DFT results

When MnRh2O6 [P42/mnm] is calculated with r²SCAN+U, the ε2 at 0.5 eV excluding the intraband (Drude) term is 24, the ε2 at 0.75 eV excluding the intraband (Drude) term is 17, the ε2 at 1 eV excluding the intraband (Drude) term is 12, the ε2 at 1.25 eV excluding the intraband (Drude) term is 7.5, the ε2 at 1.5 eV excluding the intraband (Drude) term is 6.6 and the ε2 at 2 eV excluding the intraband (Drude) term is 9.3. We ran r2SCAN on Ca3NiGe3 [C2/m] and found that its ε2 at 0.5 eV excluding the intraband (Drude) term is 16, its ε2 at 0.75 eV excluding the intraband (Drude) term is 14, its ε2 at 1 eV excluding the intraband (Drude) term is 13, its ε2 at 1.25 eV excluding the intraband (Drude) term is 13, its ε2 at 1.5 eV excluding the intraband (Drude) term is 11 and its ε2 at 2 eV excluding the intraband (Drude) term is 15. We ran r2SCAN on orthorhombic BiRh6Mg5 [Cmmm] and found that its ε2 at 3 eV excluding the intraband (Drude) term is 9.5 and its ε2 at 5 eV excluding the intraband (Drude) term is 8.2. We ran r2SCAN on Ta2Ga3Al3 [P-4m2] and found that its ε2 at 0.5 eV excluding the intraband (Drude) term is 8.6, its ε2 at 0.75 eV excluding the intraband (Drude) term is 6.9, its ε2 at 1 eV excluding the intraband (Drude) term is 12, its ε2 at 1.25 eV excluding the intraband (Drude) term is 13, its ε2 at 1.5 eV excluding the intraband (Drude) term is 12 and its ε2 at 2 eV excluding the intraband (Drude) term is 25. When tetragonal Au3NiLa2Ge4 [P-4m2] is calculated with r2SCAN, the ε2 at 3 eV excluding the intraband (Drude) term is 12 and the ε2 at 5 eV excluding the intraband (Drude) term is 8.5. We ran r2SCAN on Ba6O5F [C2/m] and found that its ε2 at 3 eV excluding the intraband (Drude) term is 0.02 and its ε2 at 5 eV excluding the intraband (Drude) term is 1.4. We ran r2SCAN on tetragonal LaGeSi [I-4m2] and found that its ε2 at 3 eV excluding the intraband (Drude) term is 13 and its ε2 at 5 eV excluding the intraband (Drude) term is 10. We ran r2SCAN on cubic CrWV2 [F-43m] and found that its ε2 at 3 eV excluding the intraband (Drude) term is 23 and its ε2 at 5 eV excluding the intraband (Drude) term is 17. We ran r2SCAN on tetragonal ZrCaP [P4/nmm] and found that its ε2 at 3 eV excluding the intraband (Drude) term is 9.8 and its ε2 at 5 eV excluding the intraband (Drude) term is 9.0. We ran r2SCAN on orthorhombic Ga5Ni3Ba2 [Ibam] and found that its ε2 at 3 eV excluding the intraband (Drude) term is 11 and its ε2 at 5 eV excluding the intraband (Drude) term is 6.8. When MnNiRhGa [F-43m] is calculated with r2SCAN, the ε2 at 3 eV excluding the intraband (Drude) term is 11 and the ε2 at 5 eV excluding the intraband (Drude) term is 8.1. We ran r2SCAN on monoclinic GaPd3Sb [P21/m] and found that its ε2 at 3 eV excluding the intraband (Drude) term is 11 and its ε2 at 5 eV excluding the intraband (Drude) term is 6.9.